Q: What does LC-ωPBE-D3(BJ)/SMD//B3LYP-D4 give for aqueous Si-O scission with F⁻ as the etching species (Si(OSiH3)(OH)2-OSiH3 cluster for SiO2) (1 M etchant, 4 more waters treated explicitly, associative channel) (remark: this method missed its lab check; the change with temperature is unreliable)?
A: The per-bond log10 TST rate (rate in s⁻¹) for 1 M etchant at T = 80 °C is 0.8.

Q: What does DD-PBE0 on HSE06 geometries give for the Hf–vacancy complex (Hf_Ga–V_Ga) in β-Ga2O3 (charge -1, spin 1/2, on the Ga site with 4 O at a mean 1.84 Å and the Ga site with 4 O at a mean 1.84 Å, about Cs symmetry, nucleus: Ga with 4 O at 1.83 to 1.86 Å, 4.28 Å from the atom with the most spin) (remark: this charge is never the stable one; the isotropic part lacks core polarization)?
A: The gallium-69 contact hyperfine constant is -4.28 MHz and the anisotropic part (A∥ − a_iso)/2 of the ⁶⁹Ga hyperfine interaction is 0.29 MHz.

Q: What does rev-vdW-DF2//r2SCAN+rVV10 give for the reaction 1/2 I2(g) → I(surface) on I adsorbed on clean Ru(0001), coverage 7.9 nm⁻² (periodic surface cell, 0.76 nm² in area) (remark: r2SCAN+rVV10 missed its lab check)?
A: The mean ΔE_rxn from zero up to this coverage is -1.67 eV and the ΔE_r averaged over the coverage interval starting at 5.3 nm⁻² and ending at this coverage is 0.03 eV.

Task: estimate the r²SCAN result for F on O's site next to Li on Be's site in wurtzite BeO (space group P63mc) (charge 0, atom: O with 3 Be at 1.58 to 1.59 Å and 1 Li at 1.79 Å, 1.8 Å from the defect).
Answer: ground-state Bader charge of O -1.69 e and change in O Bader charge relative to the perfect crystal 0.03 e

Q: What does PBEsol on r2SCAN geometries give for Re substituting for Ir (Re_Ir) in Ir1 O2 (space group No. 136) (remark: not checked against measurements)?
A: The defect formation energy of dissolved Re, chemical potentials fixed by bulk Re and bulk Ir is -1.62 eV.

Task: estimate the r²SCAN result for a Zn atom (with a share of the trapped electrons; neighbours O at 1.95, 1.99 and 2.13 Å; nearest metal In at 2.60 Å; 3.48 Å from the defect) at interstitial H (charge -1; as a hydroxyl; nearest metals Zn at 2.4 Å, In at 2.8 Å, In at 2.9 Å, In at 3.0 Å and In at 3.1 Å) in a-In-Zn-O (cation ratio In:Zn = 2:1) (remark: such values missed their lab check; a learned potential made the glass; metals trap two of the electrons, and in HSE06 such forms are almost never as stable as charge +1).
Answer: C_Q (e²qQ/h) of ⁶⁷Zn 28.6 MHz and asymmetry parameter η of the electric field gradient tensor 0.46

Q: What does DD-RSH-CAM give for Au substituting for Ga (Au_Ga) in zincblende GaSb?
A: The q_max (stable charge states) is 0.00 e and the minimum stable charge state is -2 e.

Q: What does r²SCAN give for H interstitial in amorphous In-Mg-O (In:Mg = 5:1) (q = -1, H–In = 1.86 and 2.13 Å, nearest O at 2.54 Å from H) (remark: a learned potential made the glass; this method's wavenumbers just missed their lab check)?
A: The ω_max of H (harmonic) is 1322 cm^-1 and the QTAIM charge of H is -0.45 e.